At the DFT-r2SCAN level, W at the coincidence interface of Ir(111) with Al-terminated α-Al2O3(0001) (one solute atom per 0.77 nm², matched at 3:1 surface cells, rotated by 30°, Al2O3 strained by -1.1% and -1.1%) (remark: not checked against measurements; an idealized interface, with no sites tried inside the Al2O3; the cell's two interfaces act on each other across the thin layer) shows an E_seg,FS (solute, bulk Ir substitutional site to Ir fracture surface, negative if bound) of -0.35 eV.
At the DFT-r2SCAN level, indium at the Σ5 (210)[001] symmetric tilt grain boundary in fcc iridium (A = 0.83 nm² per solute) (remark: not checked against measurements; the fracture surfaces are metastable) shows a ΔE_seg,FS from substitutional bulk Ir, minimum-energy site on either fracture surface, negative if bound of -2.80 eV.
At the DFT-r2SCAN level, Ru segregant at the N-terminated Ir(111)/WC-type TaN(0001) coincidence interface (1.02 nm² of interface per solute atom, surface cell ratio 16:13, relative rotation 13.9°, residual TaN strain 2.7% / 2.7%) (remark: not checked against measurements; an idealized interface, with no sites tried inside the TaN; the fracture surfaces are metastable) shows an E_seg,FS (solute, bulk Ir substitutional site to Ir fracture surface, negative if bound) of -0.10 eV.